r2SCAN+rVV10 gives a freestanding (100)-oriented antipolar Pbca Hf0.5Zr0.5O2 thin film with a thickness of 6 cation layers (indices in the a, b, c = 10.0, 5.2, 5.1 Å setting, Hf/Zr alternating plane by plane, after adsorption of 4 H2O per side per 27 Å² cell) (remark: this method missed its lab check) a surface energy (mean of both faces, relative to the crystal and free H2O at 0 K) of -1.00 J/m2 and an energy change from the bare film (per H2O taken up, negative if favorable) of -1.338 eV.
HSE06 on r2SCAN+rVV10 geometries gives a free-standing (100) film of 4 cation layers cut from polar orthorhombic (Pca21) HfO2 (polar axis c, with 2 × (O replaced by 2 F) on each face per 25 Å² cell) (remark: not checked against measurements) a surface energy (mean of both faces, relative to the crystal and free HF and H2O at 0 K) of -1.08 J/m2, an energy relative to the bulk monoclinic (P21/c) phase and free HF and H2O at 0 K of -352.4 meV per cation, an energy of the crystal that it was cut from relative to the bulk monoclinic (P21/c) phase of 72.4 meV per cation, an energy change from the bare film (per O replaced by 2 F, taking up HF and giving off H2O, negative if favorable) of -2.017 eV, a magnitude of the difference between its faces' vacuum levels of 0.00 eV and a change in ionisation energy from the bare film (from the bulk band edge, mean of both faces) of 1.67 eV.
PBEsol on r2SCAN+rVV10 geometries predicts that a free-standing (011) slab of polar orthorhombic (Pca21) ZrO2 with 8 cation layers (P along [001], double-sided H2O adsorption (3 per face) with 1 H⁺ removed at P+ and re-adsorbed at P−, all per 38 Å² cell) (remark: not checked against measurements) has a surface energy (mean of both faces, relative to the crystal and free H2O at 0 K) of -0.23 J/m2, an energy relative to the bulk monoclinic (P21/c) phase and free H2O at 0 K of -16.6 meV per cation and an energy of the crystal that it was cut from relative to the bulk monoclinic (P21/c) phase of 52.3 meV per cation.